First-principles data

gaseous TaCl3(OtBu), name: (tert-butoxo)trichlorotantalum
functional: binary-encounter-Bethe (BEB) theory on G0W0 levels//ωB97X-D3(BJ)
remark: not checked against measurements
total electron-impact ionization cross section at 8 eV: 0.126 Å²
total electron-impact ionization cross section at 10 eV: 0.385 Å²
total electron-impact ionization cross section at 12 eV: 0.802 Å²
total electron-impact ionization cross section at 15 eV: 3.83 Å²
total electron-impact ionization cross section at 20 eV: 10.3 Å²
total electron-impact ionization cross section at 30 eV: 19.3 Å²

gaseous ScI2, name: scandium diiodide
functional: binary-encounter-Bethe (BEB) theory on G0W0 levels//ωB97X-D3(BJ)
remark: not checked against measurements
total electron-impact ionization cross section at 8 eV: 0.0301 Å²
total electron-impact ionization cross section at 10 eV: 0.296 Å²
total electron-impact ionization cross section at 12 eV: 2.61 Å²
total electron-impact ionization cross section at 15 eV: 5.98 Å²
total electron-impact ionization cross section at 20 eV: 9.83 Å²
total electron-impact ionization cross section at 30 eV: 13.9 Å²

gaseous Mo(MeCp), name: (methylcyclopentadienyl)molybdenum
functional: binary-encounter-Bethe (BEB) theory on G0W0 levels//ωB97X-D3(BJ)
remark: not checked against measurements
total electron-impact ionization cross section at 8 eV: 0.766 Å²
total electron-impact ionization cross section at 10 eV: 2.37 Å²
total electron-impact ionization cross section at 12 eV: 4.10 Å²
total electron-impact ionization cross section at 15 eV: 7.00 Å²
total electron-impact ionization cross section at 20 eV: 11.8 Å²
total electron-impact ionization cross section at 30 eV: 18.1 Å²

gaseous Mo(NH3), name: amminemolybdenum
functional: binary-encounter-Bethe (BEB) theory on G0W0 levels//ωB97X-D3(BJ)
remark: not checked against measurements; a ground state's spin is unsure
total electron-impact ionization cross section at 8 eV: 1.36 Å²
total electron-impact ionization cross section at 10 eV: 3.05 Å²
total electron-impact ionization cross section at 12 eV: 4.44 Å²
total electron-impact ionization cross section at 15 eV: 6.15 Å²
total electron-impact ionization cross section at 20 eV: 8.23 Å²
total electron-impact ionization cross section at 30 eV: 10.6 Å²

gaseous SiMe(NH2)2, name: diamido(methyl)silicon
functional: binary-encounter-Bethe (BEB) theory on G0W0 levels//ωB97X-D3(BJ)
remark: not checked against measurements
total electron-impact ionization cross section at 8 eV: 0.161 Å²
total electron-impact ionization cross section at 10 eV: 0.521 Å²
total electron-impact ionization cross section at 12 eV: 1.20 Å²
total electron-impact ionization cross section at 15 eV: 2.59 Å²
total electron-impact ionization cross section at 20 eV: 5.34 Å²
total electron-impact ionization cross section at 30 eV: 9.19 Å²

gaseous MnH, name: manganese monohydride
functional: binary-encounter-Bethe (BEB) theory on G0W0 levels//ωB97X-D3(BJ)
remark: not checked against measurements; a ground state's spin is unsure
total electron-impact ionization cross section at 8 eV: 0.200 Å²
total electron-impact ionization cross section at 10 eV: 0.630 Å²
total electron-impact ionization cross section at 12 eV: 1.22 Å²
total electron-impact ionization cross section at 15 eV: 2.05 Å²
total electron-impact ionization cross section at 20 eV: 3.14 Å²
total electron-impact ionization cross section at 30 eV: 4.27 Å²

gaseous MnCp(CO)2(NCMe), name: (acetonitrile)dicarbonyl(cyclopentadienyl)manganese
functional: binary-encounter-Bethe (BEB) theory on G0W0 levels//ωB97X-D3(BJ)
remark: not checked against measurements
total electron-impact ionization cross section at 8 eV: 0.461 Å²
total electron-impact ionization cross section at 10 eV: 1.45 Å²
total electron-impact ionization cross section at 12 eV: 2.59 Å²
total electron-impact ionization cross section at 15 eV: 5.09 Å²
total electron-impact ionization cross section at 20 eV: 10.9 Å²
total electron-impact ionization cross section at 30 eV: 20.0 Å²

gaseous AlH2(AsH3), name: (arsine)dihydridoaluminium
functional: binary-encounter-Bethe (BEB) theory on G0W0 levels//ωB97X-D3(BJ)
remark: not checked against measurements
total electron-impact ionization cross section at 8 eV: 0.346 Å²
total electron-impact ionization cross section at 10 eV: 0.928 Å²
total electron-impact ionization cross section at 12 eV: 1.78 Å²
total electron-impact ionization cross section at 15 eV: 3.39 Å²
total electron-impact ionization cross section at 20 eV: 6.12 Å²
total electron-impact ionization cross section at 30 eV: 9.05 Å²

gaseous TeMe(NHtBu), name: (tert-butylamido)(methyl)tellurium
functional: binary-encounter-Bethe (BEB) theory on G0W0 levels//ωB97X-D3(BJ)
remark: not checked against measurements
total electron-impact ionization cross section at 8 eV: 0.120 Å²
total electron-impact ionization cross section at 10 eV: 1.09 Å²
total electron-impact ionization cross section at 12 eV: 2.24 Å²
total electron-impact ionization cross section at 15 eV: 4.89 Å²
total electron-impact ionization cross section at 20 eV: 10.2 Å²
total electron-impact ionization cross section at 30 eV: 17.5 Å²

gaseous MoOCl(NEt2), name: chloro(diethylamido)oxomolybdenum
functional: binary-encounter-Bethe (BEB) theory on G0W0 levels//ωB97X-D3(BJ)
remark: not checked against measurements; a ground state's spin is unsure
total electron-impact ionization cross section at 8 eV: 0.00185 Å²
total electron-impact ionization cross section at 10 eV: 0.362 Å²
total electron-impact ionization cross section at 12 eV: 1.12 Å²
total electron-impact ionization cross section at 15 eV: 3.69 Å²
total electron-impact ionization cross section at 20 eV: 9.02 Å²
total electron-impact ionization cross section at 30 eV: 16.6 Å²

gaseous Ge(hmds), name: (bis(trimethylsilyl)amido)germanium
functional: binary-encounter-Bethe (BEB) theory on G0W0 levels//ωB97X-D3(BJ)
remark: not checked against measurements
total electron-impact ionization cross section at 8 eV: 0.538 Å²
total electron-impact ionization cross section at 10 eV: 1.19 Å²
total electron-impact ionization cross section at 12 eV: 2.59 Å²
total electron-impact ionization cross section at 15 eV: 6.25 Å²
total electron-impact ionization cross section at 20 eV: 14.2 Å²
total electron-impact ionization cross section at 30 eV: 24.5 Å²

gaseous W(CO)5(PMe3), name: pentacarbonyl(trimethylphosphine)tungsten
functional: binary-encounter-Bethe (BEB) theory on G0W0 levels//ωB97X-D3(BJ)
remark: not checked against measurements
total electron-impact ionization cross section at 8 eV: 0.299 Å²
total electron-impact ionization cross section at 10 eV: 1.62 Å²
total electron-impact ionization cross section at 12 eV: 3.04 Å²
total electron-impact ionization cross section at 15 eV: 5.50 Å²
total electron-impact ionization cross section at 20 eV: 12.7 Å²
total electron-impact ionization cross section at 30 eV: 23.5 Å²

gaseous BH(NMe2), name: (dimethylamido)hydridoboron
functional: binary-encounter-Bethe (BEB) theory on G0W0 levels//ωB97X-D3(BJ)
remark: not checked against measurements
total electron-impact ionization cross section at 8 eV: 0.0279 Å²
total electron-impact ionization cross section at 10 eV: 0.315 Å²
total electron-impact ionization cross section at 12 eV: 0.791 Å²
total electron-impact ionization cross section at 15 eV: 1.67 Å²
total electron-impact ionization cross section at 20 eV: 3.98 Å²
total electron-impact ionization cross section at 30 eV: 7.42 Å²

gaseous Ir(Me-amd)(CO)2, name: dicarbonyl(N,N'-dimethylacetamidinato)iridium
functional: binary-encounter-Bethe (BEB) theory on G0W0 levels//ωB97X-D3(BJ)
remark: not checked against measurements
total electron-impact ionization cross section at 8 eV: 0.0768 Å²
total electron-impact ionization cross section at 10 eV: 1.06 Å²
total electron-impact ionization cross section at 12 eV: 2.55 Å²
total electron-impact ionization cross section at 15 eV: 5.11 Å²
total electron-impact ionization cross section at 20 eV: 11.0 Å²
total electron-impact ionization cross section at 30 eV: 19.7 Å²

gaseous In(NMe2), name: (dimethylamido)indium
functional: binary-encounter-Bethe (BEB) theory on G0W0 levels//ωB97X-D3(BJ)
remark: not checked against measurements
total electron-impact ionization cross section at 8 eV: 0.0728 Å²
total electron-impact ionization cross section at 10 eV: 0.836 Å²
total electron-impact ionization cross section at 12 eV: 1.64 Å²
total electron-impact ionization cross section at 15 eV: 3.17 Å²
total electron-impact ionization cross section at 20 eV: 6.02 Å²
total electron-impact ionization cross section at 30 eV: 9.95 Å²

gaseous MnCp(CO)2(CNMe), name: dicarbonyl(cyclopentadienyl)(methyl isocyanide)manganese
functional: binary-encounter-Bethe (BEB) theory on Hartree-Fock orbitals with an ωB97M-V threshold
remark: not checked against measurements; its ionization threshold is unsure
total electron-impact ionization cross section at 8 eV: 0.170 Å²
total electron-impact ionization cross section at 10 eV: 0.815 Å²
total electron-impact ionization cross section at 12 eV: 1.75 Å²
total electron-impact ionization cross section at 15 eV: 3.33 Å²
total electron-impact ionization cross section at 20 eV: 7.59 Å²
total electron-impact ionization cross section at 30 eV: 15.3 Å²

gaseous GaH(OiPr), name: hydrido(isopropoxo)gallium
functional: binary-encounter-Bethe (BEB) theory on G0W0 levels//ωB97X-D3(BJ)
remark: not checked against measurements
total electron-impact ionization cross section at 8 eV: 0.00680 Å²
total electron-impact ionization cross section at 10 eV: 0.247 Å²
total electron-impact ionization cross section at 12 eV: 0.741 Å²
total electron-impact ionization cross section at 15 eV: 2.11 Å²
total electron-impact ionization cross section at 20 eV: 5.22 Å²
total electron-impact ionization cross section at 30 eV: 9.63 Å²

gaseous W(O)Me, name: methyloxotungsten
functional: binary-encounter-Bethe (BEB) theory on G0W0 levels//ωB97X-D3(BJ)
remark: not checked against measurements
total electron-impact ionization cross section at 8 eV: 0.00622 Å²
total electron-impact ionization cross section at 10 eV: 0.381 Å²
total electron-impact ionization cross section at 12 eV: 1.02 Å²
total electron-impact ionization cross section at 15 eV: 2.41 Å²
total electron-impact ionization cross section at 20 eV: 4.88 Å²
total electron-impact ionization cross section at 30 eV: 7.96 Å²

gaseous Al(iBu), name: isobutylaluminium
functional: binary-encounter-Bethe (BEB) theory on G0W0 levels//ωB97X-D3(BJ)
remark: not checked against measurements
total electron-impact ionization cross section at 8 eV: 0.175 Å²
total electron-impact ionization cross section at 10 eV: 0.932 Å²
total electron-impact ionization cross section at 12 eV: 1.67 Å²
total electron-impact ionization cross section at 15 eV: 3.69 Å²
total electron-impact ionization cross section at 20 eV: 7.41 Å²
total electron-impact ionization cross section at 30 eV: 12.3 Å²

gaseous TiCpMe2, name: (cyclopentadienyl)dimethyltitanium
functional: binary-encounter-Bethe (BEB) theory on Hartree-Fock orbitals with an ωB97M-V threshold
remark: not checked against measurements
total electron-impact ionization cross section at 8 eV: 0.0694 Å²
total electron-impact ionization cross section at 10 eV: 0.404 Å²
total electron-impact ionization cross section at 12 eV: 1.63 Å²
total electron-impact ionization cross section at 15 eV: 3.63 Å²
total electron-impact ionization cross section at 20 eV: 8.11 Å²

gaseous Mo(C4H6), name: (butadiene)molybdenum
functional: binary-encounter-Bethe (BEB) theory on G0W0 levels//ωB97X-D3(BJ)
remark: not checked against measurements; a ground state's spin is unsure
total electron-impact ionization cross section at 8 eV: 0.909 Å²
total electron-impact ionization cross section at 10 eV: 2.54 Å²
total electron-impact ionization cross section at 12 eV: 4.29 Å²
total electron-impact ionization cross section at 15 eV: 7.08 Å²
total electron-impact ionization cross section at 20 eV: 11.2 Å²
total electron-impact ionization cross section at 30 eV: 16.4 Å²

gaseous TePh2, name: diphenyltellurium
functional: binary-encounter-Bethe (BEB) theory on Hartree-Fock orbitals with an ωB97M-V threshold
remark: not checked against measurements
total electron-impact ionization cross section at 8 eV: 0.206 Å²
total electron-impact ionization cross section at 10 eV: 1.30 Å²
total electron-impact ionization cross section at 12 eV: 3.41 Å²
total electron-impact ionization cross section at 15 eV: 6.86 Å²
total electron-impact ionization cross section at 20 eV: 13.0 Å²
total electron-impact ionization cross section at 30 eV: 21.8 Å²